Simulation summary

With r2SCAN+rVV10, we obtain for a Mo atom (in Cl2HMoO2; bonded to 2 O, H and 2 Cl, and to Si of the surface) of reacted MoO2Cl2 (split into Cl2MoO (on H and Si) and O (on Si)) on H–Si(111) (one Si–H bond per top-layer atom) (adsorbed at a surface density of 0.87 × 10¹⁴ per cm²) (remark: other products may be lower) a z − z(top heavy atom of the adsorbate-free surface) of 2.2 angstrom.
Calculations on a Cl atom (bonded to Ta; Cl-Ta 2.25 Å) of intact adsorbed TaCl5 on α-cristobalite SiO2 (101) with silanol number αOH = 4.9 nm⁻² (single silanols) (adsorbed at a surface density of 0.61 × 10¹⁴ per cm²) with r2SCAN+rVV10 yield a z − z(top heavy atom of the adsorbate-free surface) of 4.0 angstrom.
With r2SCAN+rVV10, we obtain for an O atom (bonded to C and Hf, and to Al of the surface; O-C 1.42 Å, O-Hf 2.23 Å, O-surface Al 1.78 Å) of intact adsorbed Hf(OMe)4 on amorphous Al2O3 surface at a coverage of 7.2 OH per nm² (adsorbed at a surface density of 0.90 × 10¹⁴ per cm²) (remark: one small patch, and a learned potential made the glass; the surface is metastable, as it has a lower form; partly dissociated, with a bond stretched by over 18%; a bond of the surface opens) a z − z(top heavy atom of the adsorbate-free surface) of -0.3 angstrom.